FH$_2$Na$_3$ [I4/mmm] was studied in DD-r2SCANH, where its calculated band gap E$_g$ equals 7.21 eV.
W3B2 [P4/mbm] was studied in GGA-PBEsol, where its stiffness matrix element C33 equals 553.0 GPa, its stiffness matrix element C44 equals 230.9 GPa, its Poisson's ratio (Voigt–Reuss–Hill average) equals 0.269, its longitudinal sound speed in the polycrystalline material equals 6.012 km/s, its aggregate shear-wave velocity V$_S$ equals 3.378 km/s and its θ$_D$ from elastic constants equals 497.7 K.
Within HSE06, AuHfTi$_2$ [P4/mmm] is found to have a heat of formation of -0.20 eV/atom.
Within DD-RSH-CAM, LiNa$_2$Sb [F-43m] is found to have a calculated minimum direct band gap of 1.608 eV.